Simulation summary

PdSi (Pnma, #62), MnP-type structure, axes b < a < c, in shear on (001) along [010], other stresses relaxed | r2SCAN (remark: the structure may change to another form before the highest stress; past the first instability in r2SCAN) | distance between the Pd-Pd neighbours that the load stretches most (at 31.5% shear strain): 3.579 Å